Simulation summary

## CaGa2SiO6 [Cc]
DFT-HSE06 results
mean distance from the Ga site to its first shell of neighbours: 1.942 Å

## Ga4Al2NSb5 [Pm]
DFT-r2SCAN results
mean distance from the Ga site to its first shell of neighbours: 2.380 Å

## Ga5C3N [P6_3mc]
DFT-r2SCAN results
remark: doubtful: the result may have an error that comes from the set-up or the analysis
mean distance from the Ga site to its first shell of neighbours: 2.011 Å